Computed values

Calculations on the initial uptake of tetrakis(dimethylamido)molybdenum with no inhibitor on H-Si(100) (2×1, singly terminated dimer atoms) relative to a-SiO<sub>2</sub> at a surface OH coverage of 4.1 nm⁻² (P<sub>prec</sub> = 10 Pa) with transition-state theory on HSE06-D3(BJ)//r2SCAN+rVV10 (no better than guessing on published processes) (remark: r2SCAN+rVV10 missed its lab check on sticking probabilities; first steps on ideal surfaces, not a film's selectivity; one patch of a glass that a learned potential made; the slab has a lower form; this approach missed its lab check on selectivity; uptake on H-terminated Si may be too high; uptake on SiO2 may be too high) yield a log10 of the ratio of the uptake rate on H-terminated Si to that on SiO<sub>2</sub> at 150 °C of -3.9, a log10 of the ratio of the uptake rate on H-terminated Si to that on SiO<sub>2</sub> at 250 °C of -4.1 and a log10 of the ratio of the uptake rate on H-terminated Si to that on SiO<sub>2</sub> at 350 °C of -4.2.